DFT results

DFT-r2SCAN run on orthorhombic Y2Mg3Al2 intermetallic (No. 65) finished: electronic DOS at the Fermi energy = 0.47 per eV per atom
DFT-r2SCAN run on orthorhombic niobium gallium silicide (NbGaSi) (No. 63) finished: electronic DOS at the Fermi energy = 0.22 per eV per atom
DFT-r2SCAN run on monoclinic LaVOTe2 (No. 12) finished: electronic DOS at the Fermi energy = 0.38 per eV per atom
DFT-r2SCAN run on cubic BaMg3Au intermetallic (No. 221) finished: electronic DOS at the Fermi energy = 0.27 per eV per atom